DFT results

Within DFT (r2SCAN), Mn at the Σ13 (510)[001] symmetric tilt grain boundary in bcc Mo (substituting for Mo, 3.95 solute atoms per nm²) (remark: the functionals differ on the solute's moment) is found to have a magnetic moment of the Mn solute of 2.66 μB.

Mn substituting for Ti at the (101) twin boundary in C54 TiSi2 (1.24 solute atoms per nm², with a the shortest axis and c the longest) was studied in DFT-PBEsol (remark: the functionals differ on the solute's moment), where its magnetic moment of the Mn solute equals 0.00 μB.